| Crystal | Space group | System | Theory | Remark | Substitution energy [eV] |
|---|---|---|---|---|---|
| MgZn3Se3Te | R3m, no. 160 | Cu(Zn) center (site 3 of 3), substituted fraction x = 1/12 | DFT-PBEsol | - | 0.99 |
| In3O4 | I4_1/amd, no. 141 | Si(In) center (4-fold site), substituted fraction x = 1/12 | BEEF-vdW | doubtful: it includes the strain energy of another functional's geometry | -1.15 |
| TiTa2Sb | P4_2/mmc, no. 131 | Mg(Ti) center, substituted fraction x = 1/8 | MS-PBEl | doubtful: it includes the strain energy of another functional's geometry | 1.35 |
| MgAs2 | I4122 | Ca substituting for Mg, 1 in 8 | PET-OMAD-S (machine-learned potential) | - | -0.76 |